Calculated properties

With r2SCAN, we obtain for MgBeZn4S6 in Cm, monoclinic (uniaxial [100] strain of +1%) a hole effective mass (harmonic mean over directions) of 0.634 m0, an energy relative to the unstrained structure of 0.534 meV per atom and a longitudinal stress in uniaxial tension (+) or compression (−) of 0.963 GPa.

Calculations on RbFeO6I in P312, trigonal (under 10 GPa) with BLYP yield a net spin moment of 0.2 Bohr magnetons per atom.

Calculations on MoOs3 in Pmmn (on the lattice of CrOs3) with HSE12s+SOC yield a near-Fermi-level density of states (DOS, window half-width ≈ 0.2 eV) of 0.625 states/eV per atom.

Calculations on Ti2RuSi2 in P4/mbm, tetragonal (uniaxial [100] strain of -2.4%) with HSE06 yield a theoretical VBM–CBM gap of 0.0 eV.

Calculations on LiRu3C in Pm-3m, cubic with AM05 (remark: doubtful: it includes the strain energy of another functional's geometry) yield an E_f of 0.3 eV per atom.

With PBEsol, we obtain for TiW4 in I4/m a bulk modulus K of 273 GPa.

Calculations on C6H12N2PdS4 in P-1, triclinic (-2% (100) biaxial strain) with optB88-vdW yield a theoretical lowest direct bandgap of 2.233 eV.

With r2SCAN, we obtain for YTe in P63/mmc (on the lattice of ScTe) (remark: doubtful) a near-Fermi-level density of states (DOS, window half-width ≈ 0.2 eV) of 0.365 states/eV per atom.